PBEsol predicts that BeZn3TeS3 [Amm2] has a longitudinal sound speed in the polycrystalline material of 5.172 km/s, a speed of sound (shear waves, polycrystal) of 2.818 km/s and a Debye temperature Θ_D from the average sound velocity of 345.5 K.
HSE06 predicts that BeCaTe2 [I-42d] has a calculated band gap of 2.47 eV.
LDA predicts that TiMo2Co [Imm2] (spins parallel) has a near-Fermi-level density of states (DOS, window half-width ≈ 0.4 eV) of 1.094 states/eV per atom, a spin polarization around the Fermi energy of -6.59 % and a max. atomic spin moment m_s of 0.848 Bohr magnetons.
LDA predicts that titanium disulfide (TiS2) [P4_2/nmc] has an elastic stiffness coefficient c33 of 36.04 GPa, an elastic stiffness coefficient c44 of 8.64 GPa and a ν_H of 0.300.
HISS predicts that K2TaAlO6 [Fm-3m] (-1.5% uniaxial strain along [001]) has a calculated band gap of 0.00 eV.
TASK predicts that Cd2LaAuTe4 [P2/m] has a near-Fermi-level density of states (DOS, window half-width ≈ 0.2 eV) of 0.100 states/eV per atom.
SevenNet-0 (machine-learned potential) predicts that CrMnPt6 [P4/mmm] (+2% biaxial strain in the (110) plane) has a strain energy E_s of 9.101 meV per atom and an avg. in-plane stress (+ = tension) of 4.906 GPa.
r²SCAN predicts that BaSrSi4 [P6/mmm] has a near-Fermi-level density of states (DOS, window half-width ≈ 0.4 eV) of 0.486 states/eV per atom.